First-principles data

1. Ti2VAl3 (Cmmm), (110) surface, ending in Al over Ti, Al and Ti: r2SCAN meta-GGA work function 4.05 eV
2. bixbyite In2O3, In vacancy complexed with a substitutional W impurity at the In site: HSE06 hybrid DFT (remark: the host may rearrange around W_In–v_In(+3)) net spin moment (charge +3) 1 μB
3. tetragonal Ba3Y2O6 (I4/mmm), substitutional K impurity at the Ba site, on the 4e position, fractional coordinates 0, 0, 0.18: DD-RSH-CAM transition level above valence band (+1/-1) 1.68 eV, transition level below conduction band (+1/-1) 3.65 eV
4. Zn0.75Mn0.25Se (F-43m), random alloy: r2SCAN meta-GGA mean nearest neighbour distances (Zn–Se) 2.46 Å, mean nearest neighbour distances (Mn–Se) 2.52 Å